Computed values

Fe₂Al₂Si (P3̄m1) was studied in MACE-MPA-0 (machine-learned potential), where its shear modulus (Hill average) equals 68.32 GPa, its Young's modulus (Hill average) equals 176.7 GPa, its elastic constant C11 equals 235.6 GPa, its elastic constant C12 equals 125.5 GPa, its elastic constant C13 equals 72.55 GPa and its elastic constant C33 equals 269.5 GPa.
CoAlGe (Pnma) was studied in r²SCAN, where its energy of formation equals -0.26 eV per atom.
Within PET-MAD-S 1.6 (machine-learned potential), V₂PdAgS₄ (P312) is found to have an energy of formation of -0.86 eV per atom.
Within rev-vdW-DF2, NbMo₅ (P3̄m1) is found to have a density of states within about 0.2 eV of the Fermi level of 0.537 states/eV per atom.
Within GGA-PBEsol, Y₂CrAlO₆ (P4/mmm) (remark: not the ground state) is found to have a bulk modulus of 213 GPa.
TiTa₂Ge₂ (P4/mbm) was studied in GGA-PBEsol, where its energy of formation equals -0.50 eV per atom.
Fe3Pd (P2/m) was studied in BEEF-vdW, where its density of states within about 0.2 eV of the Fermi level equals 0.775 states/eV per atom, its mean Fermi velocity equals 3.414 10⁵ m/s, its spin polarisation near the Fermi level equals -65.39 % and its largest spin moment on one atom equals 2.775 μB.
C₆H₄N₂Se (P2₁/c) (under 6 GPa) was studied in r2SCAN+D3(BJ) (remark: doubtful: two programs disagree under rVV10), where its hole mass (harmonic mean over directions) equals 2.880 m_e.
Within GGA-PBEsol, Au₂SiSe₃ (Cc) is found to have a bulk modulus of 30 GPa.
ZrV₂C₂ (Immm) (using the ZrNb₂C₂ cell parameters) was studied in PBEsol+DMFT, where its largest lasting moment of a d shell in the paramagnet equals 0.177 μB, its largest instantaneous moment of a d shell equals 1.799 μB and its mass enhancement of the quasiparticles equals 1.230.
Within r2SCAN+rVV10, PdPtCu₂O₄ (P2/m) (-2% uniaxial deformation along [001]) is found to have a density of states within about 0.2 eV of the Fermi level of 0.696 states/eV per atom.
Experiment gives KTa0.5Nb0.5O3 (alloy) a band gap of 3.6 eV. Within GW (G0W0@r2SCAN), ordered KTa₀.₅Nb₀.₅O₃ (R3m) is found to have a calculated band gap of 3.58 eV.
Sr₂CaB₆O₁₂ (R3̄) was studied in WC, where its mean electron mass equals 0.55 electron masses.
Within GGA-PBEsol, rubidium dibromoiodide (R3̄m) (+2.4% uniaxial deformation along [0001]) is found to have a volume of 53.1 Å³ per atom.
Within r²SCAN, ordered Sn₀.₅Ge₀.₅ (C2/m) is found to have a lattice constant a of 6.208 Å, a lattice constant b of 5.620 Å, a lattice constant c of 6.153 Å, a density of 6.857 g/cm³, a mean distance to the nearest neighbour of 2.725 Å and a β of the conventional cell of 120.3 °.
Within PET-OMat-S+D3(BJ) (machine-learned potential), Al₂MoO₆ (P3̄1m) is found to have a shear modulus (Hill average) of 164.6 GPa, a Young's modulus (Hill average) of 400.7 GPa, an elastic constant C11 of 434.3 GPa, an elastic constant C12 of 135.3 GPa, an elastic constant C13 of 147.8 GPa and an elastic constant C33 of 395.4 GPa.